Computed values

V_O near the amorphous-Al₂O₃/ZnO(112̄0) interface (4.2 Å from interface 1 in a-Al₂O₃, coordinated by 3 Al) was studied in HISS (remark: one site in one model; one charge is only metastable; a lower structure may be missing; the same calculation in HSE06 missed its lab check), where its transition level above valence band of ZnO (+2/+1) equals 5.86 eV and its transition level above valence band of ZnO (+2/0) equals 5.04 eV.